Compound	Case	Functional	Remark	Core-level Ga 2p3/2 binding energy (from the vacuum level of the adsorbate-free surface, calibrated to one measured line) [eV]
bare β-Ga2O3(010)	surface Ga atom (bonded to H and 3 O; 0.1 Å above the adsorbate-free surface's top heavy atom) beside reacted Si2H6 (split into H5Si2 (on O) and H (on Ga)), coverage 0.73 per nm²	PBEsol ΔSCF on r2SCAN+rVV10 geometries	its lab check passed, but had no case like this; the surface is metastable, as it has a lower form; its calibration, in a metal, may not carry over; other products may be lower	1123.06